First-principles data

Formula  Space group  System  Functional  Result
InGa6P3As4  Cm, monoclinic  -  r2SCAN+rVV10  calculated widest gap near the Fermi level 1.107 eV; calculated gap between filled and empty levels 1.107 eV
brookite titanium dioxide  Pbca, orthorhombic  (010)-oriented surface, film 4.6 angstroms in thickness  r2SCAN  mean distance to the nearest neighbour 1.826 Å; distance between the film's outermost nuclei 3.940 Å; shortest distance between two atoms 1.810 Å